Simulation summary

Crystal & Case & Method & Remark & Result \\
\hline
amorphous SiO$_{2}$ surface with OH at an areal density of 4.1 nm⁻² & C atom (in a molecule with no bond to the surface; bonded to O and 2 C; one of 2 alike) of intact adsorbed acetylacetone (enol), coverage = 0.69/nm2 & r2SCAN on r2SCAN+rVV10 geometries & one small patch, and a learned potential made the glass; the surface is metastable, as it has a lower form & atoms-in-molecules (AIM) charge on C in the ground state 0.71 e; Bader charge of C with the core hole (hole charge included) -0.34 e; Bader electron gain ΔN of the adsorbate in response to core ionization (overestimates the transferred charge) 0.07 \\
bare Mo(110) & C atom (bonded to H, N and C, and to Mo of the surface; one of 2 alike) of intact adsorbed pyrrole, coverage 0.89 per nm² & r2SCAN on r2SCAN+rVV10 geometries & - & atoms-in-molecules (AIM) charge on C in the ground state 0.03 e; Bader charge of C with the core hole (hole charge included) -0.83 e; Bader electron gain ΔN of the adsorbate in response to core ionization (overestimates the transferred charge) 0.80 \\
(111)-oriented TiN with one NH on every N site of the next growth layer & C atom (in C3H9Si; bonded to 3 H and Si; one of 3 alike) of the adsorbed product of the step N-H* + SiMe3(NMe2) → N-SiMe3* + HNMe2, coverage = 1.08/nm2 & r2SCAN on r2SCAN+rVV10 geometries & an idealized termination; the product may have lower forms; the hole is probably overscreened in this small cell & Bader charge of C with the core hole (hole charge included) -1.41 e; Bader electron gain ΔN of the adsorbate in response to core ionization (overestimates the transferred charge) 0.39 \\
Ru(0001) surface with a 1/4 ML p(2×2) oxygen adlayer in hcp hollow sites & C atom (bonded to 3 H and N; 1.9 Å above the adsorbate-free surface's top heavy atom; one of 7 alike) of intact adsorbed Sn(NMe2)4, coverage = 0.99/nm2 & r2SCAN on r2SCAN+rVV10 geometries & at best metastable, as a reacted form is lower; a bond of the surface opens & atoms-in-molecules (AIM) charge on C in the ground state 0.31 e; Bader charge of C with the core hole (hole charge included) -0.80 e; Bader electron gain ΔN of the adsorbate in response to core ionization (overestimates the transferred charge) 0.60; max–min spread in initial-state C 1s chemical shifts among like atoms 0.44 eV \\